DFT results

hexagonal CaReH₉ [No. 194] by GGA-PBE -> softest optical mode frequency at q = 0 (negative if unstable) -169.8 cm⁻¹, direction-averaged optical dielectric constant 4.317
trigonal MgZnSSe [No. 156] by DFT-LDA -> softest optical mode frequency at q = 0 (negative if unstable) 37.98 cm⁻¹, direction-averaged optical dielectric constant 5.515, direction-averaged n(0) 2.349
rhombohedral Cd₂Hg₃S₃Se₂ [No. 160] by PET-OMAD-S (machine-learned potential) -> softest optical mode frequency at q = 0 (negative if unstable) 16.47 cm⁻¹
rhombohedral Ga₄In₃Sb₇ [No. 160] by PET-OMat-S (machine-learned potential) -> softest optical mode frequency at q = 0 (negative if unstable) 21.25 cm⁻¹